First-principles data

When Li1 Se1 Tl1 (#129) is calculated with r2SCAN, with polar phonons by Feynman's polaron, the phonon-renormalized hole mass (Fröhlich polaron) is 1.856 m0.
When Al1 As1 Be4 Se4 (#82) is calculated with r2SCAN+rVV10, the phonon-renormalized hole mass (Fröhlich polaron) is 0.805 m0, the Fröhlich coupling constant for holes is 0.58, the binding energy of the large hole polaron is 34.3 meV, the average LO phonon energy is 59 meV and the static dielectric constant used in the polaron calculation is 8.5.